Task: estimate the ωB97M-V//r2SCAN+rVV10 result for the reaction O-[C3H9Si]* + Al(iBu)3 → O-Al(iBu)2* + [C3H9Si]iBu (Al(iBu)3 = triisobutylaluminium) at a full inhibitor layer of (dimethylamino)trimethylsilane (bound by SiMe3(NMe2) + H* → SiC3H9* + C2H7N; 0.7 per nm²) on methylated a-SiO2 representing SiOCH, with surface densities of 2.8 nm⁻² for Si-CH3 and 1.4 nm⁻² for OH (slab cell with a surface area of 1.45 nm²) (remark: not checked against measurements; one patch of a glass that a learned potential made; the slab may have a lower form).
Answer: apparent activation energy relative to the separated reactants 0.86 eV, activation energy from the adsorbed state 1.83 eV, reaction energy to the adsorbed products, relative to the separated reactants -1.31 eV and energy of the separated products relative to the separated reactants -0.70 eV

Task: estimate the r2SCAN+rVV10 result for the reaction [C4H9S]* + SiH2(NEt2)2 → NEt2* + [C4H9S]SiH2(NEt2) (SiH2(NEt2)2 = bis(diethylamino)silane) at a full inhibitor layer of butanethiol (bound by BuSH → C4H9S* + ½ H2; 5.7 per nm²), less one molecule per cell, on clean Ru(0001) surface (slab cell with a surface area of 1.57 nm²) (remark: not checked against measurements; from a constrained structure, not a true saddle).
Answer: apparent activation energy relative to the separated reactants 2.35 eV and activation energy from the adsorbed state 2.98 eV